compound, space group, system, functional, remark, result
hexagonal La2O3, P-3m1, "N on O's site, charge -1, at a 4-fold site of O, C3v symmetry, atom: the defect's N, with 4 La as neighbours", r2SCAN, -, maximum eigenvalue of the atom's 3×3 on-site Hessian block (all other atoms frozen) 12.3 eV/Å²; second-largest eigenvalue of the single-atom Hessian (all other atoms frozen) 12.3 eV/Å²; self-force constant along the softest principal axis with the rest of the lattice frozen 9.52 eV/Å²
isolated Sn(ads) at step B (triangular microfacet) of Hf(0001), -, -, transition-state theory on PBEsol, the same calculation in r2SCAN+rVV10 missed its lab check on barriers, per-path rate constant for hopping along the foot of the step at 25 °C 4.2e+07 s⁻¹; per-path rate constant for hopping along the foot of the step at 100 °C 3.5e+08 s⁻¹; per-path rate constant for hopping along the foot of the step at 250 °C 4e+09 s⁻¹; per-path rate constant for hopping along the foot of the step at 400 °C 1.5e+10 s⁻¹
cubic scandium sesquioxide, -, "hydrogen in an interstitial position adjacent to the scandium vacancy (H_{i}–V_{Sc}), charge -2, C1 symmetry, local vibrational mode: the highest of 3, mainly a stretch of O-H", PBEsol at r2SCAN's lattice, "rough, as the stretch pulls hard on its neighbours", ω_harm 3145 cm-1
BN, F-43m, "recoiling B atom, bonded to 4 N, 184-atom cell at 0 K, kicked about 3° off [110], 38° from pointing at a bonded neighbour, on a line that passes 0.1 Å from the B atom 2.5 Å ahead, one trajectory after a recoil of 27.1 eV", r2SCAN molecular dynamics, -, primary knock-on atom (PKA) kinetic energy Ek at a simulation time of 23.72 fs 1.08 eV; primary knock-on atom (PKA) kinetic energy Ek at a simulation time of 35.09 fs 0.32 eV; primary knock-on atom (PKA) kinetic energy Ek at a simulation time of 52.34 fs 0.03 eV; primary knock-on atom (PKA) kinetic energy Ek at a simulation time of 77.36 fs 0.05 eV; primary knock-on atom (PKA) kinetic energy Ek at a simulation time of 114.63 fs 0.10 eV